Calculated properties

Ba4PdAu3 [Pmm2]; DFT-r2SCAN; lattice constant a: 4.479 angstrom; b: 4.858 angstrom; length of lattice vector c: 12.11 angstrom; density: 7.858 g/cc; mean NN distance: 3.206 angstrom; average nearest-neighbor distance around Ba (CN = 7): 3.405 angstrom